First-principles data

| formula | case | functional | remark | C_Q(¹⁷O) [MHz] |
|---|---|---|---|---|
| non-crystalline InGaZnO<sub>4</sub> | O atom (bonded to 1 In and 3 Zn; 3.88 Å from the defect) at an O vacancy (charge +2; the missing O was bonded to 1 In, 1 Ga and 1 Zn; nearest metals Ga at 2.1 Å, Zn at 2.1 Å, In at 2.5 Å, Ga at 3.0 Å and Zn at 3.4 Å) | LAK on r²SCAN geometries | such values missed their lab check; a learned potential made the glass; the sign means little, as η is near 1 | 2.20 |
| non-crystalline In-Zn oxide of metal composition In:Zn = 1:2 | O atom (bonded to 3 Zn; 3.24 Å from the defect) at an O vacancy holding two H (charge +2; as one H on metal and a hydroxyl; the missing O was bonded to 2 In and 2 Zn; nearest metals Zn at 2.0 Å, In at 2.1 Å, In at 2.6 Å, Zn at 3.0 Å and Zn at 3.0 Å) | HSE06 on r²SCAN geometries | such values missed their lab check; a learned potential made the glass | 4.76 |